r2SCAN on HSE06 geometries run on alpha-gallium mononitride, Vac_Ga–F_N complex, charge +2, spin 3/2, about Cs symmetry, nucleus: Ga with 4 N at 1.93 to 1.94 Å, 1.93 Å from the atom with the most spin (remark: a state with opposed spins is lower; the ground state is unsure) finished: CQ(⁶⁹Ga) = 7.20 MHz, local spin population from Voronoi analysis = -0.006 electrons
DD-PBE0 on HSE06 geometries run on monoclinic gallium sesquioxide, Mg_Ga, charge +1, spin 1, on the Ga site with 6 O at a mean 2.00 Å, about C1 symmetry, nucleus: Ga with 4 O at 1.82 to 1.90 Å, 4.3 Å from the atom with the most spin, mean of 2 alike (remark: the sign means little, as η is near 1) finished: CQ(⁶⁹Ga) = 26.7 MHz
HSE06 hybrid DFT run on InGaZnO4 (indium gallium zinc oxide) (No. 10), Vac_Zn–Sn_In complex, Ga and Zn ordered in rows, charge 0, spin 1/2, on the In site with 6 O at a mean 2.19 Å, about C1 symmetry, nucleus: Ga with 5 O at 1.86 to 2.17 Å, 1.89 Å from the atom with the most spin (remark: this charge is never the stable one) finished: CQ(⁶⁹Ga) = -14.5 MHz, η = 0.17, local spin population from Voronoi analysis = -0.009 electrons, PAW-sphere s spin population of the atom = -0.006 electrons, p-projected spin magnetization within the atom's PAW sphere = -0.010 electrons, atomic d spin population ρd (PAW sphere) = 0.003 electrons